Simulation summary

* bare α-quartz SiO₂(0001) reconstructed into surface Si–O–Si bridges, etch step (*O)SiF3 + H2O(g) → *OH + SiF3(OH)(g) (H2O breaking the last Si-O back bond; once the site has reacted with 3 HF), periodic slab with a lateral area of 1.44 nm²: transition-state theory on RPBE//r2SCAN+rVV10 (remark: r2SCAN+rVV10 missed its lab check on barriers) log₁₀[r(1 Torr, 25 °C)/s⁻¹] for reaction from the gas phase (r per free site) -16.8, log₁₀[r(1 Torr, 250 °C)/s⁻¹] for reaction from the gas phase (r per free site) -8.8, log₁₀[r(1 Torr, 600 °C)/s⁻¹] for reaction from the gas phase (r per free site) -4.4, log10 of the elementary-step rate constant in s⁻¹ from the adsorbed state at T = 25 °C -9.2, log10 of the elementary-step rate constant in s⁻¹ from the adsorbed state at T = 250 °C -0.1